Within PBE0-D3(BJ), gaseous MoOBr4 is found to have a Mo–Br distance, centre to ligand of 2.439 Å, a Mo–O distance, centre to ligand of 1.633 Å, an intrinsic atomic orbital charge of the central Mo atom of 1.30 e and a Q_Bader(Mo), central atom of 2.18 e.

the transition state of the gas-phase ligand exchange MoBr4 + SiH2Cl2 → MoBr3Cl + SiH2BrCl (triplet path) was studied in ωB97X-D3(BJ), where its Mo-Br distance (breaking bond) equals 2.46 Å, its Mayer bond order (MBO) of the Mo–Br bond being broken equals 0.80, its Si-Cl distance (breaking bond) equals 2.31 Å, its Mayer bond order (MBO) of the Si–Cl bond being broken equals 0.68, its r(Mo–Cl) for the bond being formed equals 2.50 Å and its Mayer bond order of the developing molybdenum–chlorine bond equals 0.57.

the reactant complex of the gas-phase protolysis MoO2Br2 + (CH3)3CNH2 → MoO2((CH3)3CNH)Br + HBr (spin-zero state) was studied in ωB97X-D3(BJ), where its scissile Mo–Br bond distance equals 2.51 Å, its Mayer bond order for the molybdenum–bromine bond that undergoes cleavage in the reaction equals 0.90, its scissile H–N bond distance equals 1.02 Å, its Mayer bond order for the hydrogen–nitrogen bond that undergoes cleavage in the reaction equals 0.95, its Mo–N separation for the bond created by the reaction equals 2.28 Å and its MBO of the Mo–N bond that forms in the reaction equals 0.45.

the transition state of the gas-phase reaction MoO2Br2 + Si(OH)(CH3)(OSiH3)2 → MoO2(OSi(CH3)(OSiH3)2)Br + HBr (singlet path; second reactant: a molecular model of a silanol beside a methyl; surface modeled: a low-k organosilicate) was studied in ωB97X-D3(BJ), where its Mo-Br distance (breaking bond) equals 2.91 Å, its Mayer bond order (MBO) of the Mo–Br bond being broken equals 0.45, its H-O distance (breaking bond) equals 1.39 Å, its Mayer bond order (MBO) of the H–O bond being broken equals 0.21, its r(Mo–O) for the bond being formed equals 1.98 Å and its Mayer bond order of the developing molybdenum–oxygen bond equals 0.63.